When monoclinic IrSi<sub>4</sub>As<sub>2</sub> in Cm, no. 8 is calculated with r2SCAN, the shear modulus G is 43 GPa and the elastic modulus is 116 GPa.